Calculations on Y2CrRuO7 (Imma) with r2SCAN+U yield a spin polarization at EF of 100 %.
With r2SCAN meta-GGA, we obtain for Ba3Cu2O4F2 (I4/mmm) an elastic stiffness C11 of 178 GPa, an elastic stiffness C12 of 78.8 GPa, an elastic stiffness C13 of 51.1 GPa, an elastic stiffness C33 of 144 GPa, an elastic stiffness C44 of 31.3 GPa and an elastic stiffness C66 of 68.9 GPa.
Calculations on C14H17N3S (P-1) with HSE06 hybrid DFT yield a computed band gap of 2.42 eV.
Calculations on Nb2TaZr (Fm-3m) with r2SCAN meta-GGA yield a volume per atom of 19.0 Å^3/atom.